First-principles data

ZnTiCTe (R3m, #160) by DFT (PBE) => min. optical phonon freq. at Γ (imag. as negative) 69.41 1/cm
HgZn$_{3}$S$_{4}$ (Pm, #6), (010) in-plane biaxial strain of +3%, no out-of-plane cell relaxation by PET-OMAD-S (machine-learned potential) => min. optical phonon freq. at Γ (imag. as negative) 36.84 1/cm